| Compound | Case | Method | Remark | Core-level Al 2p3/2 binding-energy shift (relative to the substrate's own line) [eV] | Initial-state part of the Al 2p3/2 shift (relative to the substrate's own line) [eV] | Final-state (screening) part of the Al 2p3/2 shift (relative to the substrate's own line) [eV] |
|---|---|---|---|---|---|---|
| a-Al2O3 with OH coverage of 7.2 nm⁻² | surface Al atom (bonded to 4 O, and to F of the adsorbate; 1.5 Å below the adsorbate-free surface's top heavy atom) beside reacted SF4 (split into F2OS (with O from the slab, with no bond to the surface), HF (with H from the slab, with no bond to the surface) and F (on Al)), θ = 0.90 nm⁻² | r2SCAN ΔSCF on r2SCAN+rVV10 geometries | its lab check passed, but had no case like this; one small patch, and a learned potential made the glass; the surface is metastable, as it has a lower form; other products may be lower | 0.63 | 0.18 | 0.45 |